Computed values

* hexagonal La2O3 [P-3m1]: GW (G0W0 from PBE) calculated band gap E_g 5.37 eV; vs observed: band gap 5.4 eV
* Al2 Bi1 O6 Sc1 [R3, #146], +3% (0001) biaxial strain: DFT (r2SCAN) hole effective mass (harmonic mean over directions) 1.611 m_e, elastic strain energy 25.41 meV atom⁻¹, ⟨σ_∥⟩ (tension positive) 12.86 GPa
* Fe4 Ni1 [Fmmm, #69], -1.5% equibiaxial strain in (001), other strain components zero: DFT-LDA magnetic moment per atom 1.63 μ_B/atom; vs observed: unstrained Fe0.8Ni0.2 (alloy): saturation moment per atom 2.22 μB
* C6 Ge1 Si5 [Cm, #8]: DFT (PBE) (remark: doubtful: it includes the strain energy of another functional's geometry) ΔE_f -0.12 eV per atom